Simulation summary

## diffusion of the pair of substitutional Cl and a vacancy on Si sites along the (112)[1-10] symmetric tilt grain boundary in C11b MoSi2
r2SCAN results
remark: not checked against measurements
ΔE_seg (reference: same defect in bulk MoSi2, negative = segregation favored): -2.23 eV

## diffusion of the pair of substitutional Sn and a vacancy on Si sites along the coincidence interface of tetragonal MoSi2(110) with Ti-terminated TiN(111), matched at 4:9 surface cells, rotated by 0.1°, TiN strained by 0.9% and 0.6%
PBEsol results
remark: the same calculation in r2SCAN missed its lab check; an idealized interface; may be too low, as the bulk's cell is small
ΔE_seg (reference: same defect in bulk MoSi2, negative = segregation favored): -1.71 eV